Crystal	Space group	Case	Theory	Enthalpy relative to the I4mm structure [meV/atom]
AgAlO2	Pna21	at 8 GPa	optB88-vdW	-740.9